Computed values

[the learned potential PET-MAD (at r²SCAN's structures)] Ag3 Pd2 Sr1 [P6/mmm]: pressure by a learned potential at DFT's cell = -0.3 GPa